{"compound": "orthorhombic NiCo2Si6", "space_group": "Immm", "method": "PBE", "cell volume per atom [Å^3/atom]": 12.9}
{"compound": "tetragonal LiNaH2", "space_group": "P4/mmm", "method": "r2SCAN", "calculated band-gap energy [eV]": 4.31}